r2SCAN predicts that a (100) slab of La$_{3}$Sn (space group Pm-3m) has a non-dissociative NH$_{3}$ adsorption energy with the r2SCAN functional of -0.78 eV.
r2SCAN gives a (010) slab of Nb$_{4}$O$_{5}$ (space group Cmmm) a non-dissociative NH$_{3}$ adsorption energy with the r2SCAN functional of -0.94 eV.
r2SCAN predicts that the (112) surface of Re3Fe (space group I4/mmm) has a non-dissociative NH$_{3}$ adsorption energy with the r2SCAN functional of -1.10 eV.
r2SCAN gives a (10-14) slab of In$_{2}$SSc$_{2}$ (space group R-3m) a non-dissociative NH$_{3}$ adsorption energy with the r2SCAN functional of -1.00 eV.
r2SCAN gives AsNd5S4 (001) (space group I4/m, no. 87) a non-dissociative NH$_{3}$ adsorption energy with the r2SCAN functional of -0.79 eV.
r2SCAN predicts that a (001) slab of Hf$_{3}$OZr (space group Cm) has a non-dissociative NH$_{3}$ adsorption energy with the r2SCAN functional of -1.12 eV.
r2SCAN predicts that a (100) slab of MoN$_{8}$Ti$_{7}$ (space group Fm-3m) has a non-dissociative NH$_{3}$ adsorption energy with the r2SCAN functional of -1.00 eV.
r2SCAN predicts that the (001) surface of ScSnO (space group P4/nmm) has a non-dissociative NH$_{3}$ adsorption energy with the r2SCAN functional of -1.18 eV.
r2SCAN predicts that a (112) slab of FeRe$_{2}$Si (space group Imm2) has a non-dissociative NH$_{3}$ adsorption energy with the r2SCAN functional of -1.02 eV.
r2SCAN predicts that the (110) surface of BaCu3Ga2 (space group Cmcm) has a non-dissociative NH$_{3}$ adsorption energy with the r2SCAN functional of -0.67 eV.
r2SCAN gives the (010) surface of Y5P4Se (space group Immm) a non-dissociative NH$_{3}$ adsorption energy with the r2SCAN functional of -1.00 eV.
r2SCAN predicts that a (101) slab of MnSiZr (space group Pnma) has a non-dissociative NH$_{3}$ adsorption energy with the r2SCAN functional of -1.27 eV.
r2SCAN predicts that a (001) slab of S$_{27}$Sb$_{17}$ (space group P1) has a non-dissociative NH$_{3}$ adsorption energy with the r2SCAN functional of -0.44 eV.
r2SCAN predicts that a (111) slab of AlB$_{2}$Co$_{2}$ (space group Cmmm) has a non-dissociative NH$_{3}$ adsorption energy with the r2SCAN functional of -0.96 eV.
r2SCAN gives a (010) slab of AsAu$_{2}$P$_{2}$ (space group C2/m) a non-dissociative NH$_{3}$ adsorption energy with the r2SCAN functional of -0.64 eV.
r2SCAN predicts that a (100) slab of antiperovskite Eu$_{3}$OPb has a non-dissociative NH$_{3}$ adsorption energy with the r2SCAN functional of -0.56 eV.